rev-vdW-DF2 predicts that the reaction Ru(acac)3* → Ru(CH3C(O)CHC(CH2)O)(acac)2* + H* on Ru(0001) precovered with 1.3 acac per nm² (1.59 nm² cell, acac: acetylacetonate) (remark: this method missed its lab check on clean surfaces' barriers) has a reaction barrier measured from the adsorbed reactant of 0.08 eV and a coverage-induced shift of the transition-state energy from its clean-surface value, both relative to the gas phase of 0.81 eV.